Crystal	Space group	Functional	Remark	Energy of mixing ΔE_mix (reference states: Ba₃Cd₂Sb₄ and Ba₃In₂Sb₄, both in space group C2/m) [meV/atom]
Ba₃CdInSb₄	Cm	RPBE	doubtful: the cell and its end members may not have kept one structure	6.257